Computed values

Task: estimate the PBE0-D3(BJ) on r²SCAN+rVV10 geometries result for one Ar atom in amorphous Hf$_2$Si$_2$O$_5$N$_2$ network (at one cell's bottleneck, in a ring of 3 Hf, 1 Si, 3 N and 1 O atoms, centred 2.22 Å from the nearest atom of the undisturbed glass, closest contact Ar to N 2.50 Å) (remark: not checked against measurements; a learned potential made the glass).
Answer: activation energy for permeation, from the gas phase to the top of the easiest path through the glass 3.51 eV and activation energy for diffusion, from the most stable site to the top of the easiest path through the glass 3.29 eV

Q: What does r²SCAN+rVV10 give for a free-standing (0001) film of 6 cation layers cut from wurtzite (P63mc) AlN (2×2 cell, with 1 × (Cl⁻ added on the positive face and H⁺ added on the negative face) per 33 Å² cell, faces named by its polarization as cut) (remark: not checked against measurements; the film left that phase as it relaxed, and what it became depends on the search)?
A: The mean bond length of Cl bound to 1 cation at the polarization's positive face is 2.12 angstrom, the mean Bader charge of Cl bound to 1 cation(s) at the polarization's positive face is -0.83 e, the mean cation–N bond length for 3-coordinate N on the positively polarized surface is 1.79 angstrom, the ⟨q$_{Bader}$⟩ of N_3c at the positive polar surface is -2.34 e, the mean cation–N bond length for 4-coordinate N on the positively polarized surface is 1.88 angstrom and the ⟨q$_{Bader}$⟩ of N_4c at the positive polar surface is -2.41 e.

Q: What does r²SCAN ΔSCF on r²SCAN+rVV10 geometries give for a Si atom (bonded to 4 O, and to Si of the surface) of intact adsorbed Si(OEt)4 on clean C54-TiSi$_2$(001) (0.64 nm⁻² coverage) (remark: its lab check passed, but had no case like this; the thin slab distorts; the surface is metastable, as it has a lower form)?
A: The Si 2p3/2 BE (vs. E$_F$, one-point calibration to experiment) is 101.64 eV, the binding energy offset of the silicon 2p3/2 photoemission peak from the substrate's own peak is 2.67 eV, the initial-state contribution to the Si 2p3/2 core-level shift relative to the substrate peak is 1.63 eV and the ΔBE_final(Si 2p3/2) vs. substrate peak is 1.04 eV.

Q: What does transition-state theory with Eckart tunneling on ωB97M-V//ωB97X-D3(BJ) give for the gas-phase oxidative addition TaHCp2 + H2O → TaH2Cp2(OH) (remark: this method missed its lab check on rates; needs a change of spin, so may be far slower; may be far slower at low pressure; a path in another spin may be far faster; strong spin-orbit coupling is left out)?
A: The high-pressure-limit log₁₀(reaction efficiency per collision) on the singlet PES at 100 °C is -7.0, the high-pressure-limit log₁₀(reaction efficiency per collision) on the singlet PES at 200 °C is -6.6, the high-pressure-limit log₁₀(reaction efficiency per collision) on the singlet PES at 300 °C is -6.3 and the high-pressure-limit log₁₀(reaction efficiency per collision) on the singlet PES at 400 °C is -6.1.

Task: estimate the GGA-PBEsol result for a substitutional Ni impurity at the Zr site next to the Zr vacancy (Ni$_{Zr}$–V$_{Zr}$) in rock salt ZrN (Fm$\bar{3}$m, cubic) (in the energetically most favorable arrangement on its migration route) (remark: a rival form or path lies close; not checked against measurements).
Answer: relaxation volume -3.9 Å³

Q: What does r²SCAN on HSE06 geometries give for a substitutional Pt atom (Pt$_{C}$) in cubic diamond (C) (charge +1, spin 1/2, about C3v symmetry, nucleus: C with 4 C at 1.52 to 1.54 Å, 3.65 Å from the atom with the most spin, mean of 3 alike)?
A: The N↑ − N↓ in the atom's Voronoi cell is 0.009 electrons.

Q: What does ωB97M-V//r²SCAN+rVV10 give for the reaction O-H* + O-Fe(C5H5)* → (O)2Fe* + CpH (later ligand exchange; following O-H* + FeCp2 → O-Fe(C5H5)* + CpH; the grafted Fe is bonded to one O and one OH of the surface) on OH-terminated amorphous SiO$_2$ (4.1 OH/nm²) (1.45 nm² surface cell) (remark: not checked against measurements; may be largely strain; one patch of a glass that a learned potential made; the path was followed in a higher electronic state)?
A: The desorption energy of the gaseous product is 1.27 eV.

Q: What does PBE0-D3(BJ)//ωB97X-D3(BJ) give for WH$_3$Cl$_2$ + AlH$_3$ → WH$_4$Cl + AlH$_2$Cl (gas-phase ligand exchange) (remark: not checked against measurements; one step's saddle wasn't found in DFT; part of the path wasn't followed, so the barrier may be higher; strong spin-orbit coupling is left out)?
A: The transition-state enthalpy (298 K, doublet, step 1 of 2) relative to infinitely separated reactants is -145.1 kJ/mol.

Q: What does HSE06-D3(BJ)//r²SCAN+rVV10 give for the etch step *OH + *OH → *O + H2O(g) (H2O forming from OH and a neighbouring OH; once the site has reacted with 2 HF) on bare (111)-oriented bixbyite In$_2$O$_3$ surface (1.78 nm² surface cell) (remark: not checked against measurements; a better way to the gas may need less; the product is barely a minimum)?
A: The desorption energy of the gas-phase product is 1.19 eV.

Task: estimate the HSE06 hybrid DFT result for Te on As's site next to a vacancy of As in zinc-blende AlAs (F-43m) (in its lowest form at each charge) (remark: the pair may not be bound; not checked against measurements).
Answer: V$_{rel}$ (q = +2, E$_F$ = VBM) 3.6 Å³, Ω$_{rel}$ for q = +2 with E$_F$ at the conduction-band minimum -3.3 Å³, (dE_f/dε_∥)_min over orientations, (001) biaxial strain, tension positive, q = +2, E$_F$ = E$_{VBM}$ -39 meV/%, max. slope of formation energy vs. (001) biaxial tensile strain across orientational variants of the defect, q = +2, E$_F$ = VBM 25 meV/%, dE_f/dε for uniaxial stress ∥ [110] (ε > 0 in tension, q = +2, E$_F$ = E$_{VBM}$, min. over orientations) -30 meV/% and max. dE_f/dε over orientations (uniaxial stress ∥ [110], tensile ε > 0, q = +2, E$_F$ = E$_{VBM}$) 55 meV/%

Task: estimate the LAK on r²SCAN geometries result for an O atom (bonded to 2 Ga and 1 Zn; 2.64 Å from the defect) at an O vacancy (charge +2; the missing O was bonded to 2 Ga and 1 Zn; nearest metals Zn at 2.4 Å, Ga at 2.5 Å, Ga at 2.8 Å, Ga at 2.9 Å and Zn at 3.3 Å) in amorphous Ga-Zn oxide (Ga:Zn = 2:1) (remark: such values missed their lab check; a learned potential made the glass; the sign means little, as η is near 1).
Answer: ¹⁷O quadrupolar coupling constant C_Q 4.38 MHz

Q: What does HSE06 on r²SCAN geometries give for an O atom (bonded to 2 In, 1 Ga and 1 Zn; 3.21 Å from the defect) at interstitial H (charge -1; as a hydroxyl; nearest metals Zn at 2.6 Å, In at 2.8 Å, Ga at 2.8 Å, In at 2.8 Å and Zn at 2.9 Å) in amorphous In-Ga-Zn-O (In:Ga:Zn = 3:1:2) (remark: such values missed their lab check; a learned potential made the glass; it may ionize in a larger cell; metals trap two of the electrons, and in HSE06 such forms are almost never as stable as charge +1)?
A: The ¹⁷O quadrupolar coupling constant C_Q is 3.74 MHz.

Task: estimate the PBEsol on rescaled r²SCAN geometries result for an isolated [001] nanowire with a diameter of 1.32 nm, made of ZrSi$_2$ (Cmcm, orthorhombic) (30 atoms/cell, cell formula Zr$_{10}$Si$_{20}$) (remark: this method missed its lab check on elements' work functions).
Answer: Φ 3.75 eV

Task: estimate the HSE06 on r²SCAN geometries result for an In atom (bonded to 5 O at 2.04 to 2.21 Å) in amorphous In-Ga-Zn-O (In:Ga:Zn = 3:1:1) (pristine structure from quench run 6) (remark: such values missed their lab check, which had only other elements; a learned potential made the glass).
Answer: ¹¹⁵In quadrupolar coupling constant C_Q 162 MHz

Q: What does ωB97M-V/SMD//B3LYP-D4 give for the aqueous Zr(OH)$_3$-OZr(OH)$_3$ + F⁻ reaction (Zr–O cleavage, ZrO$_2$ cluster model) (1 further explicit water, [etchant] = 1 M, path with the metal binding the incoming group first) (remark: this method missed its lab check; includes the metal's uptake of water; the metal may hold too few waters; with so few waters the separated reactants lie too high, so the etchant seems too reactive; forms with a further bridge, which can be much lower, were left out)?
A: The Gibbs free energy change from the separated reactants to the product complex at 25 °C is -40.4 kJ/mol.

Task: estimate the r2SCAN meta-GGA result for a Cl interstitial (Cl$_{i}$) in WN (Pm$\bar{3}$m, cubic) (lowest-energy site, Cl kicks out N and occupies its site, Cl coordinated by 4 W and 8 N, host N displaced off-lattice).
Answer: shortest Cl-W interatomic distance 2.32 angstrom, shortest Cl-N interatomic distance 2.89 angstrom and d(Cl–V_N) with the vacancy at the nearest ideal N site 0.02 angstrom

Task: estimate the r²SCAN+rVV10//rev-vdW-DF2 result for the reaction Al(CH2CHCH2)(N(CH3)2)2* → Al(CH2CHCH2)(N(CH3)2)* + N(CH3)2* on Al-terminated Ni2Al3(10-11) (remark: the same calculation in rev-vdW-DF2 missed its lab check).
Answer: E$_a$ from the adsorbed reactant 0.70 eV and transition-state energy relative to the gas-phase reactant -3.01 eV

Task: estimate the HSE06 on r²SCAN geometries result for a Zn atom (bonded to 4 O; to 5 O without the defect; 2.46 Å from the defect) at interstitial H (charge -1; as H on metal; nearest metals In at 1.8 Å, Zn at 2.2 Å, Zn at 2.5 Å, In at 2.7 Å and In at 3.0 Å) in amorphous InZnO_x (In/Zn = 2/1) (remark: such values missed their lab check; a learned potential made the glass; usually not the lowest form at this charge; includes a lasting rearrangement of the glass).
Answer: C_Q (e²qQ/h) of ⁶⁷Zn 23.8 MHz

Q: What does HSE06 hybrid DFT give for a single As vacancy near where HfO$_2$ meets the Ga-terminated (001) face of GaAs (GaAs side of interface 1 (upper cation-terminated (001) face, against HfO$_2$), 4.7 Å deep, coordinated by 4 Ga) (remark: one site in one model; a metastable level; not converged with the cell's size; this method missed its lab check; includes rebonding)?
A: The vertical charge transition level above the GaAs VBM (charge 0 → -1) is 1.17 eV, the structural relaxation energy after vertical charging, q = 0 to q = -1 is 0.49 eV, the vertical charge transition level above the GaAs VBM (charge -1 → 0) is 0.22 eV, the structural relaxation energy after vertical charging, q = -1 to q = 0 is 0.46 eV and the mass-weighted displacement ΔQ between charge states 0 and -1 is 7.8 amu^½ Å.

Q: What does harmonic transition-state theory on RPBE//rev-vdW-DF2 give for Al(N(CH$_3$)$_2$)3* → Al(N(CH$_3$)$_2$)2* + N(CH$_3$)$_2$* on Al/Ni-terminated NiAl(110) with 3.7 PF$_3$ nm⁻² preadsorbed (surface cell area 1.64 nm²) (remark: the layer rearranges into a higher form than its reference, and a lower one may exist; may be too fast, as any rise to the separated fragments isn't counted; the reactant is unbound in this method, so this means little)?
A: The lg(k$_{fwd}$/s⁻¹) at 200 °C is 4.3, the lg(k$_{fwd}$/s⁻¹) at 300 °C is 5.8 and the lg(k$_{fwd}$/s⁻¹) at 400 °C is 6.9.

Task: estimate the r2SCAN meta-GGA result for MgZnO$_2$ (Pmc2₁) with 3.12% F substitution for O (1.3×10²¹ cm⁻³) (ordered alloy, periodic array of neutral dopants, site beside 2 Mg and 2 Zn, at the undoped r2SCAN lattice, site symmetry m) (remark: the same calculation in HSE06 missed its lab check; another form is close in energy, and other methods may prefer it).
Answer: [m$_{opt}$(SOC) − m$_{opt}$(no SOC)]/m$_{opt}$(no SOC) for the rigid-band pristine host with the same number of electrons 0.0 %

Q: What does r2SCAN meta-GGA give for Al on Mg's site next to B on Mg's site in MgO (Fm-3m) (charge +2, Cs symmetry, local vibrational mode: the 4th highest of 4) (remark: its lab check passed, but had no case like this)?
A: The harmonic vibrational wavenumber is 758 cm-1 and the ω$_{harm}$ (defect B: ¹¹B → ¹⁰B) is 779 cm-1.

Q: What does r2SCAN meta-GGA give for an O atom (bonded to 4 Zn; 3.85 Å from the defect) at interstitial H (charge -1; as a hydroxyl; nearest metals Zn at 2.2 Å, Zn at 2.4 Å, Zn at 2.5 Å, Zn at 2.5 Å and Zn at 2.6 Å) in amorphous InZnO_x (In/Zn = 1/2) (remark: such values missed their lab check; a learned potential made the glass; it may ionize in a larger cell; metals trap two of the electrons, and in HSE06 such forms are almost never as stable as charge +1; includes a lasting rearrangement of the glass)?
A: The ¹⁷O quadrupolar coupling constant C_Q is 1.76 MHz and the EFG tensor asymmetry is 0.26.

Q: What does B3LYP-D4/C-PCM give for the fourth intermediate in the aqueous cleavage of the Si-O bond of Si(OSiH3)F2-OSiH3 (a cluster model of SiO2) by F⁻ (6 further explicit waters, etchant at 1 mol/L, associative path; at this point: adduct)?
A: The Si(central)–O(leaving) bond length is 1.913 angstrom.

Task: estimate the ωB97M-V/SMD//B3LYP-D4 result for the aqueous oxidation of the Si-H bond of SiH(NH2)2-H (a cluster model of hydrogen-rich nitride or polysilazane) by peracetic acid (3 additional explicit water molecules, 1 M etchant, stepwise oxidation) (remark: this method missed its lab check; probably overstates the barrier, as another protonated group would leave first).
Answer: in vacuo electronic energy contribution to the free energy of activation at 25 °C 34.3 kJ/mol, continuum solvation contribution to the Gibbs energy of activation at 25 °C 28.4 kJ/mol, zero-point vibrational energy (ZPVE) contribution to the Gibbs energy of activation at 25 °C -5.7 kJ/mol, thermal enthalpy contribution to ΔG‡ at 25 °C -1.6 kJ/mol and −TΔ‡S (25 °C) 3.8 kJ/mol

Q: What does HSE06 ΔSCF on r²SCAN geometries give for a random atom in amorphous In-Ga-Zn-O (In:Ga:Zn = 1:3:6) (non-defective) (remark: not checked against measurements; a learned potential made the glass)?
A: The O 1s ⟨ΔE$_b$⟩ over 64 sites (zero at the mean O binding energy of the film without defects) is -0.04 eV, the O 1s BE shift vs. the defect-free film's O mean (lowest of 64 sites) is -1.24 eV, the O 1s chemical shift with respect to the average O 1s binding energy in the defect-free film, highest of 64 sites is 1.36 eV, the 1-standard-deviation spread of the O 1s XPS chemical shift over 64 sites is 0.47 eV, the relative O 1s binding energy (O mean in the defect-free film set to zero), mean across the 8 sites with 2 Ga + 1 Zn coordination is 0.44 eV and the relative O 1s binding energy (O mean in the defect-free film set to zero), mean across the 3 sites with 2 Ga + 2 Zn coordination is 0.68 eV.

Task: estimate the r²SCAN on HSE06 geometries result for a substitutional Cl impurity at the C site next to a F interstitial (Cl$_{C}$–F$_{i}$) in 4H-SiC (4H polytype, charge -1, spin 1/2, on the hexagonal site of C, about C1 symmetry, nucleus: Cl with 3 Si at 2.03 to 2.53 Å and 1 F at 2.20 Å, part of the defect, 2.53 Å from the atom with the most spin) (remark: the sign means little, as η is near 1).
Answer: ³⁵Cl quadrupole coupling constant 14.5 MHz

Q: What does RPBE//rev-vdW-DF2 give for the decomposition of chemisorbed or physisorbed AlHF$_2$ to surface-bound AlHF and F on Al/Ru-terminated RuAl(110) (remark: the top lies below the separated reactants or products)?
A: The E$_a$ from the adsorbed reactant is 0.51 eV and the transition-state energy relative to the gas-phase reactant is -1.57 eV.

Task: estimate the r²SCAN+rVV10//rev-vdW-DF2 result for the reaction WH2Cp2(g) + 4/17 (CH3)3CNH2(g) → W(s) + 62/17 CH3CCH(g) + 2/17 N2(g) (remark: this method missed its lab check, putting depositions too far uphill).
Answer: reaction energy from total electronic energies 5.29 eV, free energy change of the reaction at 200 °C, 1 bar of each gas 2.72 eV, free energy change of the reaction at 300 °C, 1 bar of each gas 2.21 eV and free energy change of the reaction at 400 °C, 1 bar of each gas 1.70 eV

Task: estimate the rev-vdW-DF2 result for the reaction Ti(CH3CH(CH3)O)2* → TiO(CH3CH(CH3)O)* + CH3CHCH3* on N/Ti-terminated TiN(100) (remark: the barrier may be too low, as DFT didn't follow the whole path).
Answer: C-O separation at the saddle point for the dissociating bond 1.98 angstrom, ν$_{imag}$ of the transition state (magnitude, slab frozen) 456 cm-1, net Bader charge of the adsorbate at the transition state -0.19 e and zero-point energy contribution to the forward activation barrier -0.10 eV

Task: estimate the r²SCAN+rVV10 + harmonic transition-state theory on rescaled r²SCAN geometries and vibrations result for C migration by the interstitial mechanism in Ag (Fm-3m) (remark: the same calculation in r2SCAN missed its lab check on diffusivities).
Answer: log10 of the diffusion coefficient in m²/s at 100 °C -17.2, log10 of the diffusion coefficient in m²/s at 400 °C -11.9, log10 of the diffusion coefficient in m²/s at 800 °C -9.4, apparent activation energy of the diffusion coefficient at 400 °C 0.88 eV and log10 D$_0$ (D$_0$ in m²/s, T = 400 °C) -5.3

Q: What does DD-PBE0 on HSE06 geometries give for a substitutional Pt atom next to a substitutional Se atom (Pt$_{Si}$–Se$_{Si}$) in diamond cubic Si (Fd$\bar{3}$m, cubic) (charge 0, spin 1, about C3v symmetry, nucleus: Si with 3 Si at 2.34 to 2.36 Å and 1 Se at 2.42 Å, 3.92 Å from the atom with the most spin, mean of 3 alike) (remark: the ground state is unsure; sensitive to the k-mesh; rough, as it's sensitive to the k-mesh; the isotropic part lacks core polarization)?
A: The isotropic ²⁹Si hyperfine parameter A$_{iso}$ is -4.33 MHz and the anisotropic ²⁹Si hyperfine constant b (A∥ = a + 2b) is -0.78 MHz.